Simulation summary

At the DFT-r2SCAN level, NaMg4 in P-3, no. 147 shows a net magnetic moment of 0.00 μB/atom. According to r2SCAN+rVV10, SnNb2O5 in P21/c, no. 14 (remark: the magnetic order is undecided) has a net magnetic moment of 0.02 μB/atom. At the DFT-r2SCAN level, SrGaSn5 in Cmc21, no. 36 shows a net magnetic moment of 0.00 μB/atom. At the DFT-r2SCAN level, MgBe2AlP3 in P63mc, no. 186 shows a net magnetic moment of 0.00 μB/atom.